First-principles data

PBEsol+DMFT gives MnIr2Ga in P4/mmm a maximum long-time d-shell magnetic moment in the paramagnetic phase of 3.584 μ_B and a largest unscreened (instantaneous) d-shell local moment of 3.746 μ_B.
PBEsol+DMFT predicts that orthorhombic RhGaS in #31 has a maximum long-time d-shell magnetic moment in the paramagnetic phase of 0.025 μ_B and a largest unscreened (instantaneous) d-shell local moment of 1.215 μ_B.
PBEsol+DMFT predicts that tetragonal titanium digermanide (TiGe$_{2}$) in #139 has a maximum long-time d-shell magnetic moment in the paramagnetic phase of 0.206 μ_B, a largest unscreened (instantaneous) d-shell local moment of 1.648 μ_B and a quasiparticle mass renormalization of 1.156.
PBEsol+DMFT predicts that tetragonal MnBeZn$_{2}$O$_{4}$ in #121 (-2.4% uniaxial strain parallel to [110]) has a maximum long-time d-shell magnetic moment in the paramagnetic phase of 4.815 μ_B and a largest unscreened (instantaneous) d-shell local moment of 4.834 μ_B.